{"formula": "NbAu2", "sg": "P6/mmm", "case": "(11-20) surface, 4.6 Å film", "xc": "HSE06", "work function [eV]": 4.93}
{"formula": "SrCu7O12", "sg": "Im-3", "case": "Fe substituting for Cu (4-fold site), 1 in 14", "xc": "HISS", "net spin moment of the cell [μB]": 11, "largest spin moment on one atom [μB]": 3.549}
{"formula": "(100)-oriented ordered In0.8Al0.2Sb surface", "sg": "I-4m2", "case": "9.1 Å slab", "xc": "r2SCAN", "ionization potential [eV]": 4.83}
{"formula": "Sr2MgV2O8", "sg": "R-3m", "xc": "PBEsol", "electron effective mass [m_e]": 1.91}